Q: What does HSE06 give for a Si vacancy near the interface of SiO2 on Si(111) (4.9 Å into the Si from interface 1, at a site bonded to 4 Si) (remark: one site in one model; one charge is only metastable; a nearby site is lower; a lower state of another sort isn't counted; this method missed its lab check)?
A: The (+1/0) charge transition level above the a-SiO2 VBM is 3.47 eV and the conduction band minimum of amorphous SiO2 minus the (+1/0) charge transition level is 4.00 eV.